Computed values

Crystal & Space group & Functional & Worst-axis resistivity scaling figure of merit ρ$_{0}$ × λ [×10⁻¹⁶ Ω m²] \\
\hline
Sc-Au compound Sc$_{3}$Au$_{5}$ & No. 189 & r2SCAN & 19.8 \\
Nb$_{2}$GeB & No. 194 & r2SCAN & 22.8 \\
Ba-Pt-Zn compound BaPtZn & No. 194 & r2SCAN & 28.8 \\
Ba-Ca-In-Sn compound Ba$_{2}$CaIn$_{3}$Sn$_{4}$ & No. 115 & r2SCAN & 24.6 \\